Calculated properties

Q: What does GGA-PBEsol give for face-centered cubic Pb?
A: The bulk modulus K is 47 GPa.
In the lab, it shows a bulk modulus of 43 GPa (fcc).

Q: What does r2SCAN meta-GGA give for NiAg2In in I4/mmm (on the lattice of AuAg2In) (remark: without LO-TO splitting)?
A: The highest-frequency Γ mode without LO–TO splitting is 129 cm⁻¹.